DFT results

DD-PBE0 on HSE06 geometries gives Os on Zr's site in monoclinic ZrO2 (space group P21/c) (charge -1, spin 1/2, about C1 symmetry, nucleus: Zr with 7 O at 2.04 to 2.29 Å, 3.34 Å from the atom with the most spin) (remark: hardly checked against measurements for such a metal; the isotropic part is numerically unsure by about 3 MHz; the isotropic part lacks core polarization) an isotropic ⁹¹Zr HFCC of -10.2 MHz.